The V_Te× defect in monoclinic gallium telluride [C2/m] (Te-rich chemical potentials, position 4i, (x, y, z) = (0.34, 0, 0.32)) was studied in r²SCAN+rVV10, where its formation enthalpy equals 2.59 eV.
The V_In× defect in tetragonal As1 In2 P1 [I-42d] (at the In-rich extreme) was studied in r²SCAN+rVV10 (remark: ends as As on In's site beside a vacancy of As), where its formation enthalpy equals 3.71 eV.
Within r²SCAN, the V_Cu× defect in chalcopyrite copper indium diselenide (at the Cu-rich extreme) is found to have a formation enthalpy of 0.43 eV.
The V_O× defect in cubic Bi12 Ge1 O20 [I23] (Wyckoff site 24f, x = 0.01, y = 0.37, z = 0.25, O-rich chemical potential) was studied in r²SCAN, where its formation enthalpy equals 3.29 eV.
The V_Ga× defect in Mo₂GaC MAX phase [P6₃/mmc] (at the Ga-rich extreme) was studied in r²SCAN, where its formation enthalpy equals 1.61 eV.
The V_Se× defect in gamma-indium(III) selenide (6a site (0.07, 0.35, 0.15), Se-rich conditions) was studied in r²SCAN+rVV10, where its formation enthalpy equals 1.49 eV.
A neutral Hf vacancy in CaHfS3 [Pnma] (Hf-rich) was studied in r²SCAN, where its formation enthalpy equals 7.89 eV.
The V_P× defect in orthorhombic As3 In4 P1 [Pmm2] (at the P-rich extreme) was studied in r²SCAN+rVV10, where its formation enthalpy equals 2.70 eV.
Within r²SCAN, the V_Ag× defect in rhombohedral Ag1 F3 Zn1 [R-3] (at the Ag-rich extreme) is found to have a formation enthalpy of 1.33 eV.
Within r²SCAN, a neutral Se vacancy in FeSe2 [Pa-3] (Se-rich) is found to have a formation enthalpy of 2.79 eV.
Within r²SCAN, the V_Au× defect in tetragonal Au3 Ga4 La2 Sn1 [P-4m2] (at (0, 0.5, 0.62), Wyckoff 2g, in the Au-rich regime) (remark: ends as Ga on Au's site beside a vacancy of Ga) is found to have a formation enthalpy of 0.96 eV.
The V_Sn× defect in α-IrSn₄ (Wyckoff position 3b (0.08, 0, 5/6), Sn-rich conditions) was studied in r²SCAN, where its formation enthalpy equals 0.20 eV.
Within r²SCAN, the V_Be× defect in monoclinic Be2 Se3 Zn1 [Cc] (4a site (-0.0, 0.42, 0.0), Be-rich conditions) is found to have a formation enthalpy of 3.87 eV.
The V_Mo× defect in orthorhombic C2 Mo1 Y1 [Pnma] (at the Mo-rich extreme) was studied in r²SCAN, where its formation enthalpy equals 2.61 eV.
A neutral Sr vacancy in Sr2CdZnO2Se2 [P3m1] (site 1b at 1/3 2/3 0.48, Sr-rich) was studied in r²SCAN, where its formation enthalpy equals 7.96 eV.
Within r²SCAN, a neutral Y vacancy in Y2PtSi3 [P6/mmm] (site 1a at 0 0 0, Y-rich) is found to have a formation enthalpy of 4.09 eV.
Within r²SCAN, the V_B× defect in orthorhombic B4 Mn3 [Immm] (B-rich chemical potentials, position 4i, (x, y, z) = (0, 0, 0.43)) is found to have a formation enthalpy of 1.30 eV.
A neutral Cr vacancy in Sr2CrSbO6 [C2/m] (Cr-rich) was studied in r²SCAN+U, where its formation enthalpy equals 8.34 eV.
Within r²SCAN+rVV10, the V_Te× defect in rhombohedral Ge1 Sb1 Te3 [R-3] (at the Te-rich extreme) is found to have a formation enthalpy of 1.03 eV.
The v_B× defect in orthorhombic B2 Ir1 V2 [Pnnm] (at (0.38, 0.27, 0), Wyckoff 4g, in the B-rich regime) was studied in r²SCAN, where its formation enthalpy equals 1.69 eV.
A neutral Si vacancy in C40 VSi2 [P6422] (Si-rich) was studied in r²SCAN, where its formation enthalpy equals 2.26 eV.
The V_O× defect in triclinic Ag2 Cu1 N4 O12 [P-1] (O-rich chemical potentials, position 2i, (x, y, z) = (0.14, 0.21, 0.92)) was studied in r²SCAN, where its formation enthalpy equals 1.04 eV.
Within r²SCAN, the V_P× defect in tetragonal In1 P1 S4 [I-4] (at the P-rich extreme) is found to have a formation enthalpy of 3.32 eV.
Within r²SCAN, a neutral Sr vacancy in CaCu5-type SrCu5 [P6/mmm] (Sr-rich) is found to have a formation enthalpy of 2.26 eV.